First-principles data

Task: estimate the vdW-DF-C09 result for ordered Mg₀.₆Zn₀.₄Se₀.₄Te₀.₆ in Imm2, #44.
Answer: E_f -0.72 eV atom⁻¹

Q: What does r²SCAN give for Mo2WIr3AlGe2 in Pm?
A: The E_f is -0.07 eV atom⁻¹.